Formula  Space group  Method  Remark  Volume [Å³/atom]
Au1 Cu6 Pd2 Pt3  I4mm, no. 107  EAM (force field)  doubtful: it relaxed to a cell whose proportions differ from the given one's by over 8%  13.2
Ni1 Ti8 Zn3  P4/mmm, no. 123  PET-OMat-S (machine-learned potential)  -  15.9